First-principles data

LiSrIr (Pnma) by r2SCAN meta-GGA → formation energy -0.01 eV per atom
PbBeGeO₄ (Cm) by r2SCAN meta-GGA → formation energy -2.01 eV per atom
YHg₂ (P6/mmm) by r2SCAN meta-GGA → formation energy -0.49 eV per atom
Sc₅Ni₃C₆ (Pmm2) by r2SCAN meta-GGA → formation energy -0.46 eV per atom
TiGeSb (Pnma) by r2SCAN meta-GGA → formation energy -0.40 eV per atom
Li₃TlO₂ (P2₁/m) by r²SCANh → formation energy -1.64 eV per atom
MgTiSeCl₃ (P-3m1) by r²SCAN+U+rVV10 → formation energy -1.83 eV per atom
Mg₂RuH₄ (Cmcm) by GGA-PBE → formation energy -0.33 eV per atom
Mn2CoH4Cl (I4mm) by r²SCAN+rVV10 → formation energy -0.21 eV per atom
Na₂SrO₂ (Fdd2) by r²SCANh → formation energy -1.86 eV per atom
CaFeO₂Br (P4mm) by r²SCAN+rVV10 → formation energy -2.14 eV per atom
manganese(II) antimonate (MnSb₂O₆) (P321) by r²SCAN+U → formation energy -1.79 eV per atom
2H-AuAlO₂ by GGA-PBE → formation energy -1.86 eV per atom
half-Heusler ScPdBi by GGA-PBE → formation energy -0.82 eV per atom
YAgAs (P4/nmm) by r2SCAN meta-GGA → formation energy -1.12 eV per atom
LiTiN2 (I-42d) by r2SCAN meta-GGA → formation energy -0.76 eV per atom
Tm₂TaOs₃ (P6₃/mmc), ISPIN = 1 by GGA-PBE → formation energy -0.38 eV per atom
YPt₂Al (Pnma) by r2SCAN meta-GGA → formation energy -1.24 eV per atom
calcium diazide (Ca(N₃)₂) (Fddd) by GGA-PBE → formation energy -0.12 eV per atom; vs experimental value: formation enthalpy = 3.5 kcal/mol (298 K)
trilithium niobate (Li₃NbO₄) (I-42m) by HSE06 hybrid DFT → formation energy -2.47 eV per atom
CuAlI₄ (I-4) by r²SCAN+rVV10 → formation energy -0.58 eV per atom
Mn₃AlO₆ (Pna2₁) by r2SCAN meta-GGA → formation energy -2.34 eV per atom
Li₇NbO₆ (P1) by r2SCAN meta-GGA → formation energy -2.34 eV per atom
Fe(OH)3·H2O (Cc) by r²SCAN+U+rVV10 → formation energy -1.20 eV per atom
NbVO₄ (P-42₁m) by r²SCAN+rVV10 → formation energy -2.87 eV per atom
silylsodium (NaSiH₃) (Cm) by r2SCAN meta-GGA → formation energy -0.09 eV per atom
Rb4N5(N3)I2 (Amm2) by r²SCAN+rVV10 → formation energy -0.56 eV per atom
LaMn₂TaO₆ (P2₁) by r²SCAN+U → formation energy -2.93 eV per atom
LiB₃C (Pnma) by r2SCAN meta-GGA → formation energy -0.21 eV per atom
K₂NaSbF₆ (Fm-3m) by r2SCAN meta-GGA → formation energy -2.75 eV per atom
WOBr₂ (Immm) by r²SCAN+U+rVV10 → formation energy -1.09 eV per atom; vs experimental value: WOBr2 (phase not stated): formation enthalpy = -557.3 kJ/mol, or -1.444 eV/atom (single crystal)
Ti₂Co₄CdSn (R-3m) by r2SCAN meta-GGA → formation energy -0.21 eV per atom